Simulation summary

scandium iridium oxide Sc2IrO6 in P42/mnm by r2SCAN -> calculated band gap 0.34 eV
rubidium scandium oxide Rb2Sc4O7 in P-31m by r2SCAN -> density 4.05 g/cm³, energy above competing phases 31 meV/atom, cohesive energy 6.16 eV/atom
mercury zinc telluride HgZn2Te3 in Cc by Boltzmann equation in r2SCAN -> share of the lattice thermal conductivity that is tunnelling between modes at 300 K by the Boltzmann equation in r2SCAN 5.71 %, ratio of the best direction's lattice thermal conductivity to the worst's at 300 K by the Boltzmann equation in r2SCAN 1.18, lattice thermal conductivity in its worst direction at 300 K by the Boltzmann equation in r2SCAN 1.62 W/(m K), mean width of the phonons, as a share of their frequency, at 300 K by the Boltzmann equation in r2SCAN 2.36 %, mean lattice thermal conductivity at 300 K by the Boltzmann equation in r2SCAN 1.78 W/(m K)
potassium vanadium oxide K3V3O8 in P-3m1 by r2SCAN+U, with HSE06's ε∞ -> highest vibration at Γ, with the longitudinal shift 1011 cm⁻¹
CuPt-ordered Ga2AsP in R3m by HSE06+D3 -> volume 20.9 Å³ per atom
TiSCl in Pmmn by r2SCAN+D4, from the optical spectrum -> plasma energy of the free electrons 1.77 eV
Nb-Mo compound NbMo3 in Fm-3m by r2SCAN+rVV10 -> formation energy -0.09 eV per atom
InSbTe3 in R3m by HSEsol -> calculated band gap 0.24 eV
Ni2PtB in Cmcm by phonons alone in r2SCAN, at 300 K -> mean free path of electrons at 300 K in r2SCAN 8.7 nm
PrZnSbO in P4/nmm by HSE06 -> lattice thermal conductivity in its best direction at 300 K by the Boltzmann equation in HSE06 4.20 W/(m K)
CdInSbTe in Pmn21, temperature: 300 by HSE06 -> lattice thermal conductivity along c at 300 K by the Boltzmann equation in HSE06 5.74 W/(m K)
Nd-Pt compound Nd7Pt3 in P63mc by r2SCAN (remark: 4f moments left out) -> magnetic moment 0.00 μB per atom
MgBe2Te3 in Cmc21, temperature: 900, carriers: electrons, doping: 19 by strained cells' stresses (r2SCAN+rVV10) -> longitudinal modulus, as AMSET was given it 88 GPa
potassium aluminum telluride KAlTe2 in I4/mcm by r2SCAN -> density 4.07 g/cm³, cohesive energy 3.21 eV/atom
Ca-Pd-Cd compound CaPdCd2 in Pnma by r2SCAN -> calculated band gap 0.00 eV
barium tin nitride Ba3Sn2N2 in P21/m by r2SCAN -> formation energy -0.70 eV per atom